Simulation summary

cubic NTi [#225], solute Sc atoms, rich limits set by the pure elements or spontaneous vacancies, ignoring other compounds; PBEsol on r²SCAN geometries (remark: the same calculation in r2SCAN missed its lab check); equilibrium activation energy Q for diffusion via Ti vacancies in the Ti-rich limit, measured from its lowest-energy site 6.49 eV; N-rich equilibrium activation enthalpy of diffusion via V_Ti, with its most stable site as the zero of energy 3.95 eV
wurtzite AlN [P63mc], Hf on Al's site next to Li on Al's site, charge +1, spin 1, about Cs symmetry, nucleus: Al with 4 N at 1.87 to 1.89 Å, 1.89 Å from the atom with the most spin, mean of 2 alike, the higher in isotropic coupling's size of 2 such; DD-PBE0 on HSE06 geometries (remark: the isotropic part lacks core polarization); ²⁷Al Fermi contact coupling A_iso -14.2 MHz; axial part b of the aluminum-27 hyperfine interaction (A∥ = A_iso + 2b) 0.57 MHz